First-principles data

Task: estimate the PBEsol result for a CdCl₆CrTl(112̄0) slab [P312, no. 149] (13.0 Å film).
Answer: computed band gap 0.9 eV

Task: estimate the r²SCAN result for a (101)-oriented film of ScSeZr (about 10 Å thick (on the ordered crystal's own axes)).
Answer: work function φ 3.5 eV

Q: What does HSE06+D3(BJ) give for Hf₂SeTe₅Zr [P3m1, no. 156]?
A: The formation energy from the elements is -1.1 eV/atom.

Task: estimate the r²SCAN+D3(BJ) result for the (10-10) surface of Zr2Ga [P63/mmc] (8.3 Å film) (remark: doubtful).
Answer: D(E) averaged from about 0.2 eV below to about 0.2 eV above EF 1.263 states/eV per atom

Task: estimate the HSE06 result for Ba substituting for La (site 1 of 2) in LaZnSn [P63/mmc] (1 in 12).
Answer: energy of substitution 0.6 eV

Q: What does HSE06 give for a (111)-oriented film of CeO₂ (about 9 Å thick, with S for the outermost O)?
A: The computed minimum direct band gap is 2.385 eV.

Task: estimate the GW (G0W0 from r²SCAN) result for MgP₄ [P2₁/c, no. 14].
Answer: computed band gap 1.3 eV

Q: What does WC give for Ba2Pt6AlP [R-3m]?
A: The D(E) averaged from about 0.2 eV below to about 0.2 eV above EF is 0.429 states/eV per atom.

Task: estimate the MACE-MPA-0 (machine-learned potential) result for Ge₃NiPt₂TiZr₂ [Imm2, no. 44].
Answer: average volume per atom 18 Å³ per atom

Task: estimate the rSCAN result for Br₂Cl₆Cs₃Ge₂Rb [Amm2, no. 38] (remark: doubtful: it includes the strain energy of another functional's geometry).
Answer: formation energy from the elements -1.6 eV/atom

Q: What does r²SCAN+SOC give for a CuIrS₂(112̄0) slab [R3̄m, no. 166] (14.3 Å film)?
A: The surface energy is 1.1 J/m².

Task: estimate the BLYP result for the Ga(Mg) defect in antifluorite GeMg₂ (1 in 32) (remark: doubtful).
Answer: total magnetic moment per cell 0.421 Bohr magnetons and maximum atom-resolved spin moment 0.050 Bohr magnetons

Q: What does AM05 give for C₂SiTi [P4̄m2, no. 115]?
A: The second-order elastic constant C13 is 138.3 GPa, the second-order elastic constant C33 is 303.4 GPa, the second-order elastic constant C44 is 45.24 GPa and the Poisson's ratio νH in the Hill approximation is 0.365.

Q: What does PET-MAD-S 1.6 (machine-learned potential) give for Ag₂ScY₃ [P4/mmm, no. 123]?
A: The min. optical phonon freq. at Γ (imag. as negative) is 61.30 cm^-1.

Task: estimate the SG4 result for a (10-10) film of Y6GaAs2 (about 14 Å thick (on the ordered crystal's own axes), with Lu for the outermost Y).
Answer: D(E) averaged from about 0.2 eV below to about 0.2 eV above EF 1.231 states/eV per atom

Task: estimate the HSE03 result for the (0001) surface of CaMg3Cu3 [P63/m] (4.2 Å film) (remark: doubtful).
Answer: D(E) averaged from about 0.2 eV below to about 0.2 eV above EF 0.397 states/eV per atom